Calculated properties

monoclinic La$_5$TlSeS$_3$ [Cm, #8] by BLYP (remark: doubtful: it includes the strain energy of another functional's geometry) -> ΔH$_{mix}$ relative to La$_5$TlSe$_4$ (I4/m) and La$_5$TlS$_4$ (I4/m) 3.578 meV atom⁻¹